Simulation summary

Compound & Case & Theory & Remark & Mean ΔE_rxn per molecule [eV] & ΔEr of re-attaching the weakest-held molecule [eV] \\
\hline
a-Ta2O5 slab with 4.7 surface OH per nm² & full inhibitor layer of trimethoxy(propyl)silane (bound by Si(nPr)(OMe)3 + H* → SiC5H13O2* + CH4O), supercell area 1.27 nm², surface density 1.6 molecules per nm² & r2SCAN+rVV10 & this method missed its lab check on layers' densities and losses; one patch of a glass that a learned potential made; the slab has a lower form & -1.16 & -1.05 \\
clean (111) facet of Cu & full inhibitor layer of methoxytrimethylsilane (bound by SiMe3(OMe) → SiC4H11O* + ½ H2), supercell area 1.48 nm², surface density 2.7 molecules per nm² & r2SCAN+rVV10 & this method missed its lab check on layers' densities and losses; the full layer is bonded otherwise than a lone molecule; the full layer is unfavourable at 200 °C and 100 Pa; this layer may not form & -0.07 & -0.05 \\
bare Mo(110) & full inhibitor layer of pyrrole (bound by pyrrole → C4H4N* + ½ H2), 1.54 nm² cell, 4.6 molecules per nm² & r2SCAN+rVV10 & this method missed its lab check on layers' densities and losses; the full layer is unfavourable at 200 °C and 100 Pa & -1.54 & -0.29 \\
a-Al2O3 slab with 7.2 surface OH per nm² & full inhibitor layer of (dimethylamino)trimethylsilane (bound by SiMe3(NMe2) + H* → SiC3H9* + C2H7N), supercell area 1.11 nm², surface density 2.7 molecules per nm² & r2SCAN+rVV10 & this method missed its lab check on layers' densities and losses; one patch of a glass that a learned potential made; the slab has a lower form & -1.06 & -1.06 \\
clean (0001) facet of Ru & full inhibitor layer of hexanethiol (bound by HexSH → C6H13S* + ½ H2), supercell area 1.57 nm², surface density 5.7 molecules per nm² & RPBE//r2SCAN+rVV10 & r2SCAN+rVV10 missed its lab check on layers' densities and losses & -0.83 & -0.51 \\
a-Si3N4 surface bearing 4.3 NH2 groups and 4.3 NH groups per nm² & full inhibitor layer of benzotriazole (bound by benzotriazole + NH2* → C6H4N3* + NH3), supercell area 1.16 nm², surface density 3.4 molecules per nm² & optB88-vdW//r2SCAN+rVV10 & r2SCAN+rVV10 missed its lab check on layers' densities and losses; one patch of a glass that a learned potential made; the slab has a lower form & -0.43 & -0.22 \\
a-SiO2 slab with 4.1 surface OH per nm² & full inhibitor layer of imidazole (bound by imidazole → imidazole*), supercell area 1.45 nm², surface density 4.8 molecules per nm² & HSE06-D3(BJ)//r2SCAN+rVV10 & r2SCAN+rVV10 missed its lab check on layers' densities and losses; one patch of a glass that a learned potential made; the slab has a lower form; this layer may not form & -1.00 & -0.80 \\
bare TiN(100) & full inhibitor layer of 1,2-ethanedithiol (bound by ethanedithiol → C2H5S2* + ½ H2), 1.78 nm² cell, 3.4 molecules per nm² & RPBE//r2SCAN+rVV10 & r2SCAN+rVV10 missed its lab check on layers' densities and losses & -0.46 & 0.03 \\
a-HfO2 slab with 6.7 surface OH per nm² & full inhibitor layer of 3-hexyne (bound by hexyne + H* → C6H11*), supercell area 1.19 nm², surface density 2.5 molecules per nm² & optB88-vdW//r2SCAN+rVV10 & r2SCAN+rVV10 missed its lab check on layers' densities and losses; one patch of a glass that a learned potential made; this layer may not form & -1.85 & -1.81 \\
bare Co(0001) & full inhibitor layer of 3-hexyne (bound by hexyne → C6H9* + ½ H2), 1.47 nm² cell, 3.4 molecules per nm² & rev-vdW-DF2//r2SCAN+rVV10 & r2SCAN+rVV10 missed its lab check on layers' densities and losses & -1.88 & -1.12 \\
clean (110) facet of W & full inhibitor layer of benzoic acid (bound by PhCOOH → C7H5O2* + ½ H2), supercell area 1.48 nm², surface density 2.0 molecules per nm² & optB88-vdW//r2SCAN+rVV10 & r2SCAN+rVV10 missed its lab check on layers' densities and losses & -3.90 & -4.06 \\
amorphous TiO2 with 4.1 OH per nm² & full inhibitor layer of acetylacetone (enol) (bound by Hacac + OH* → C5H7O2* + H2O), 1.46 nm² cell, 2.0 molecules per nm² & r2SCAN+rVV10 & this method missed its lab check on layers' densities and losses; one patch of a glass that a learned potential made; sensitive to the site & -0.60 & -0.08 \\